DFT results

[Au(NH3)(H2O)3]³⁺ complex in water, singlet square-planar complex
functional: ωB97M-V/SMD//B3LYP-D4 with no outer waters
Wiberg bond order from Au to ammonia: 0.56
lowest Wiberg bond order from Au to water: 0.32
highest Wiberg bond order from Au to water: 0.40

[Au(NH3)2(H2O)2]³⁺ complex in water, singlet square-planar complex
functional: ωB97M-V/SMD//B3LYP-D4 with no outer waters
Wiberg bond order from Au to ammonia: 0.54
lowest Wiberg bond order from Au to water: 0.31
highest Wiberg bond order from Au to water: 0.32